[DFT-HSE06] YZnGa in P63/mmc, r2SCAN structure: Fermi velocity averaged over the Fermi surface = 6.94 ×10⁵ m/s
[DFT-r2SCAN] Lu/Ta co-substituted Pca2₁ Hf0.5Zr0.5O2 (Lu on 12.5% of cation sites, Ta on 12.5% of cation sites), fully relaxed (zero stress), one Hf12Zr12Lu4Ta4O64 SQS realization, single ferroelectric domain, Voigt axes 1 ∥ long lattice vector and 3 ∥ P counted from fluorite (remark: not checked against measurements): elastic constant C11 = 338 GPa, elastic constant C22 = 387 GPa, elastic constant C33 = 378 GPa, elastic constant C23 = 124 GPa, elastic constant C13 = 97 GPa, elastic constant C12 = 129 GPa